## bond cleavage in SiH₄* to yield SiH₃* and H* on Rh(111) with an acetylacetonate adlayer of 1.9 ligands nm⁻², 1.57 nm² cell, acac: acetylacetonate
harmonic transition-state theory on rev-vdW-DF2 results
remark: this method missed its lab check on clean surfaces' barriers; an adsorbed state may be short-lived; it may split as it lands; the saddle is mainly another motion than the bond's breaking
log10 of the forward rate constant in s⁻¹ (200 °C): 11.8
log10 of the forward rate constant in s⁻¹ (300 °C): 11.8
log10 of the forward rate constant in s⁻¹ (400 °C): 11.9

## the reaction cyclo[C(C)CHCHCHCH]* + O* → cyclo[C(C)CCHCHCH]* + OH* on Ir(211)
harmonic transition-state theory on r2SCAN+rVV10//rev-vdW-DF2 results
remark: the same calculation in rev-vdW-DF2 missed its lab check on barriers; the barrier may be too low, as DFT didn't follow the whole path
log10 of the forward rate constant in s⁻¹ (200 °C, per site at unit coverages): -4.1
log10 of the forward rate constant in s⁻¹ (300 °C, per site at unit coverages): -1.1
log10 of the forward rate constant in s⁻¹ (400 °C, per site at unit coverages): 1.1
log10 of the backward rate constant in s⁻¹ (300 °C, per site at unit coverages): -0.3

## SiHCl₂(ads) → SiCl₂(ads) + H(ads) on hexagonal MoSi₂(101̄1) (Si termination)
harmonic transition-state theory on r2SCAN+rVV10//rev-vdW-DF2 results
remark: the same calculation in rev-vdW-DF2 missed its lab check on barriers; the saddle is mainly another motion than the bond's breaking
log10 of the forward rate constant in s⁻¹ (200 °C): 12.2
log10 of the forward rate constant in s⁻¹ (300 °C): 12.2
log10 of the forward rate constant in s⁻¹ (400 °C): 12.2
log10 of the backward rate constant in s⁻¹ (300 °C, per site at unit coverages): 4.8

## the reaction MoHCp2* → MoCp2* + H* on Mo(110)
harmonic transition-state theory on optB88-vdW//rev-vdW-DF2 results
remark: the same calculation in rev-vdW-DF2 missed its lab check on barriers
log10 of the forward rate constant in s⁻¹ (200 °C): 12.1
log10 of the forward rate constant in s⁻¹ (300 °C): 12.2
log10 of the forward rate constant in s⁻¹ (400 °C): 12.4
log10 of the backward rate constant in s⁻¹ (300 °C, per site at unit coverages): 11.1

## reaction Al(C2H5)2(EtCp)* → Al(C2H5)2* + (EtCp)* on Al/Ni-terminated NiAl(110)
harmonic transition-state theory on r2SCAN+rVV10//rev-vdW-DF2 results
remark: the same calculation in rev-vdW-DF2 missed its lab check on barriers; a bond is so stretched that an adsorbate may be little more than its pieces; only an estimate, as no saddle converged
log10 of the forward rate constant in s⁻¹ (200 °C): 8.7
log10 of the forward rate constant in s⁻¹ (300 °C): 9.5
log10 of the forward rate constant in s⁻¹ (400 °C): 10.0

## surface reaction CHCCHCCH_ads → CHCCHCC_ads + H_ads on IrAl(110), Al/Ir termination
harmonic transition-state theory on RPBE//rev-vdW-DF2 results
remark: a much lower path may exist
log10 of the forward rate constant in s⁻¹ (200 °C): 1.5
log10 of the forward rate constant in s⁻¹ (300 °C): 3.6
log10 of the forward rate constant in s⁻¹ (400 °C): 5.2
log10 of the backward rate constant in s⁻¹ (300 °C, per site at unit coverages): 2.9

## SiFI₂* ⟶ SiI₂* + F* at the Si-terminated (011) facet of RhSi (MnP structure type, lattice constants b < a < c)
harmonic transition-state theory on rev-vdW-DF2 results
remark: this method missed its lab check on barriers; a lower path, on which other bonds change too, may exist
log10 of the forward rate constant in s⁻¹ (200 °C): 6.7
log10 of the forward rate constant in s⁻¹ (300 °C): 7.7
log10 of the forward rate constant in s⁻¹ (400 °C): 8.4
log10 of the backward rate constant in s⁻¹ (300 °C, per site at unit coverages): 3.3

## CH₃CH(CH₃)O(ads) → CH₃C(CH₃)O(ads) + H(ads) on the W(110) surface
harmonic transition-state theory on rev-vdW-DF2 results
remark: this method missed its lab check on barriers
log10 of the forward rate constant in s⁻¹ (200 °C): 5.5
log10 of the forward rate constant in s⁻¹ (300 °C): 6.8
log10 of the forward rate constant in s⁻¹ (400 °C): 7.7
log10 of the backward rate constant in s⁻¹ (300 °C, per site at unit coverages): 4.6